Computed values

crystal & space group & functional & remark & result \\
\hline
C$_{14}$H$_{14}$O$_{2}$S$_{2}$ & P-1 & r2SCAN+rVV10 & - & elastic constant (C45) 3.6 GPa; elastic constant (C46) 4.1 GPa; elastic constant (C56) 5.5 GPa \\
YMgInTe$_{3}$ & Cmcm & r2SCAN+rVV10 & elastically unstable & elastic constant (C44) -2.7 GPa; elastic constant (C55) 23.6 GPa; elastic constant (C66) 22.1 GPa \\
Ni$_{4}$GaSb$_{12}$ & Im-3 & r²SCAN & - & elastic constant (C11) 144 GPa; elastic constant (C12) 47.4 GPa; elastic constant (C44) 26.1 GPa \\
Ba$_{3}$NbF$_{10}$ & Cmcm & r²SCAN & - & elastic constant (C11) 98.2 GPa; elastic constant (C12) 49.0 GPa; elastic constant (C13) 55.3 GPa; elastic constant (C22) 96.3 GPa; elastic constant (C23) 47.5 GPa; elastic constant (C33) 111 GPa \\
MnRhS$_{4}$ & P2$_{1}$/c & r²SCAN & - & elastic constant (C46) -2.2 GPa \\
MgIr4Ga3 & R-3m & r²SCAN & - & elastic constant (C11) 370 GPa; elastic constant (C12) 159 GPa; elastic constant (C13) 148 GPa; elastic constant (C33) 392 GPa; elastic constant (C44) 104 GPa; elastic constant (C14) -1.6 GPa \\
Nd$_{2}$(C$_{2}$O$_{4}$)$_{3}$·6H$_{2}$O & P-1 & r2SCAN+rVV10 & - & elastic constant (C11) 69.5 GPa; elastic constant (C12) 17.9 GPa; elastic constant (C13) 34.2 GPa; elastic constant (C22) 52.4 GPa; elastic constant (C23) 33.9 GPa; elastic constant (C33) 71.0 GPa \\
Ga$_{2}$CrMoO$_{6}$ & C2/c & r2SCAN+U & - & elastic constant (C44) 77.8 GPa; elastic constant (C55) 65.3 GPa; elastic constant (C66) 67.3 GPa; elastic constant (C15) 0.2 GPa; elastic constant (C25) 9.5 GPa; elastic constant (C35) -2.8 GPa \\
Ca$_{4}$Au$_{5}$Si$_{3}$ & Cm & r²SCAN & - & elastic constant (C46) -5.3 GPa \\
C$_{22}$H$_{12}$N$_{6}$NiS$_{4}$ & P-1 & r2SCAN+rVV10 & - & elastic constant (C11) 24.7 GPa; elastic constant (C12) 15.1 GPa; elastic constant (C13) 15.7 GPa; elastic constant (C22) 22.1 GPa; elastic constant (C23) 12.9 GPa; elastic constant (C33) 22.0 GPa \\
GdCl$_{3}$·6H$_{2}$O & P2/c & r2SCAN+rVV10 & - & elastic constant (C46) 0.8 GPa \\
ZrSeS & P6$_{3}$mc & r2SCAN+rVV10 & - & elastic constant (C11) 127 GPa; elastic constant (C12) 27.4 GPa; elastic constant (C13) 8.9 GPa; elastic constant (C33) 35.1 GPa; elastic constant (C44) 6.9 GPa \\
Mg$_{2}$IrSn$_{2}$ & C2/m & r²SCAN & elastically unstable & elastic constant (C46) -1.7 GPa \\
U$_{2}$Co$_{2}$Al & P4/mbm & r²SCAN & - & elastic constant (C11) 122 GPa; elastic constant (C12) 93.0 GPa; elastic constant (C13) 101 GPa; elastic constant (C33) 166 GPa; elastic constant (C44) 46.9 GPa; elastic constant (C66) 57.2 GPa \\
La$_{2}$Ag$_{3}$Zn & Cm & r²SCAN & - & elastic constant (C44) 16.5 GPa; elastic constant (C55) 17.1 GPa; elastic constant (C66) 17.4 GPa; elastic constant (C15) 6.1 GPa; elastic constant (C25) 9.0 GPa; elastic constant (C35) 6.6 GPa \\
Ag$_{3}$NbTe$_{4}$ & P-43m & r2SCAN+rVV10 & - & elastic constant (C11) 45.2 GPa; elastic constant (C12) 12.4 GPa; elastic constant (C44) 8.6 GPa \\
SrB$_{2}$Se$_{6}$ & Cmc2$_{1}$ & r2SCAN+rVV10 & - & elastic constant (C11) 41.5 GPa; elastic constant (C12) 34.5 GPa; elastic constant (C13) 16.8 GPa; elastic constant (C22) 57.0 GPa; elastic constant (C23) 15.5 GPa; elastic constant (C33) 32.9 GPa \\
C$_{10}$H$_{10}$CaO$_{8}$S$_{2}$ & P-1 & r2SCAN+rVV10 & - & elastic constant (C11) 28.5 GPa; elastic constant (C12) 16.2 GPa; elastic constant (C13) 21.2 GPa; elastic constant (C22) 40.9 GPa; elastic constant (C23) 29.0 GPa; elastic constant (C33) 72.9 GPa \\
α-BaCr$_{2}$O$_{7}$ & - & r²SCAN & - & elastic constant (C46) 1.1 GPa \\
BaB2C2 & P4/mbm & r²SCAN & - & elastic constant (C11) 309 GPa; elastic constant (C12) 178 GPa; elastic constant (C13) 24.4 GPa; elastic constant (C33) 177 GPa; elastic constant (C44) 54.4 GPa; elastic constant (C66) 176 GPa \\
Sr$_{2}$LaSnO & P4/mmm & r2SCAN+rVV10 & - & elastic constant (C11) 108 GPa; elastic constant (C12) 29.5 GPa; elastic constant (C13) 34.8 GPa; elastic constant (C33) 123 GPa; elastic constant (C44) 39.7 GPa; elastic constant (C66) 38.5 GPa \\
Tm2Co3Si5 & C2/c & r²SCAN & - & elastic constant (C44) 101 GPa; elastic constant (C55) 86.6 GPa; elastic constant (C66) 115 GPa; elastic constant (C15) 10.7 GPa; elastic constant (C25) 1.8 GPa; elastic constant (C35) 3.2 GPa \\
Na3GaSe3 & P21/c & r2SCAN+rVV10 & - & elastic constant (C44) 10.3 GPa; elastic constant (C55) 13.1 GPa; elastic constant (C66) 7.8 GPa; elastic constant (C15) -1.0 GPa; elastic constant (C25) 5.1 GPa; elastic constant (C35) -0.1 GPa \\
Ca$_{2}$HfMoO$_{6}$ & P2$_{1}$/c & r2SCAN+U & - & elastic constant (C11) 267 GPa; elastic constant (C12) 150 GPa; elastic constant (C13) 90.1 GPa; elastic constant (C22) 305 GPa; elastic constant (C23) 90.0 GPa; elastic constant (C33) 335 GPa \\